Simulation summary

Crystal, Space group, System, Functional, Result
CaPd3O4, No. 223, -, "Meep, on r2SCAN", polarization extinction ratio (PER) of the wire grid at 193 nm 25.7 dB; wire-grid transmittance T at λ = 193 nm 28 %
MgSn6Ge7Te14(10-14) surface, No. 146, -, r2SCAN+rVV10, surface energy per unit area 0.39 J/m^2
CsSmW2O8(1 1 0) surface, No. 15, another cut, r2SCAN+rVV10, surface energy per unit area 0.91 J/m^2
TaNi2Te, No. 11, -, "a learned potential, on a structure that the potential relaxed and DFT didn't", "volume of the MLFF-optimized structure without DFT optimization 17.03 Å^3/atom; ΔE_f with both energy and relaxation from an ML potential instead of DFT -0.254 eV per atom; ML-potential decomposition energy (negative if stable, structure relaxed by the potential and not by DFT) 143 meV per atom"